DFT results

Formula  System  Theory  Remark  Result
(001) rs-MgO/rs-BeO SL  4/2 cation-layer stacking, stress-free  HSE06 on r2SCAN+rVV10 geometries  not checked against measurements; the rock-salt cell is probably only metastable  E − [0.667 E(rs-MgO) + 0.333 E(wz-BeO)] 263.0 meV per formula unit
an O vacancy near the interface of HfO2/SiO2 on Si(001)  4.5 Å into the amorphous HfO2 from interface 2, the first interface of SiO2 with HfO2, at a site bonded to 3 Hf, Fermi level at the VBM of Si, against O2 molecules  r2SCAN meta-GGA  one site in one model; a nearby site is lower; a lower state of another sort isn't counted; not converged with the cell's size; not checked against measurements  E_form(q = +1) 5.73 eV
gas-phase ion-pair formation e⁻ + Hf(NMe2)2(OMe) → Hf(NMe2)2⁺ + OCH3⁻ + e⁻  -  r2SCAN-D4//ωB97X-D3(BJ)  not checked against measurements  thermodynamic energy threshold E_thr at 0 K 9.20 eV
rhodium cluster containing 4 atoms, supported on ruthenium(0001)  most stable isomer not lying flat on the surface  r2SCAN+rVV10  -  minimum Rh–Rh distance within the cluster 2.46 angstrom; shortest bond length to surface Ru 2.50 angstrom; cluster net charge from Bader analysis -0.37 e; net spin magnetisation of the cluster by Hirshfeld partitioning 0.0 μB; adhesion energy relative to the free cluster frozen in its supported geometry (positive = bound) 10.45 eV
vapor-phase AuCl(NH3) splitting into neutral AuCl and NH3 fragments  -  PBE0-D3(BJ)//ωB97X-D3(BJ)  not checked against measurements  BDE at 0 K 1.99 eV
amorphous oxide of In and Zn in the atomic ratio 1:3  O atom (bonded to 4 Zn at 1.97 to 2.09 Å), sample 4, generated by quenching, no defect introduced  LAK on r2SCAN geometries  such values missed their lab check; a learned potential made the glass  ¹⁷O quadrupole coupling C_Q (eQV_zz/h) -2.03 MHz
first transition state of Si-Ge bond breaking in the wet etching of SiGe by aqueous OH⁻ (cluster model Si(OH)3-GeH3)  3 further explicit waters, etchant at 1 mol/L, associative path; at this point: Si-O forms and H transfer  B3LYP-D4/C-PCM  -  interatomic distance r(Si-Ge) for the bond to the departing group 2.378 angstrom; modulus of the imaginary frequency ω_i 133 cm-1; Si···O distance for the bond being formed 2.467 angstrom; forming bond–leaving group bond angle 78 °
the reaction Ta(N(CH3)2)(NH2)* → Ta(NH2)* + N(CH3)2* on N-terminated ε-TaN(10-11)  -  harmonic transition-state theory on RPBE//rev-vdW-DF2  -  log10 k_f(200 °C) in s⁻¹ 1.6; log10 k_f(300 °C) in s⁻¹ 3.6; log10 k_f(400 °C) in s⁻¹ 5.0; log₁₀(k_−1/s⁻¹), reverse step, per site with θ = 1 for each reacting adsorbate, T = 300 °C 4.3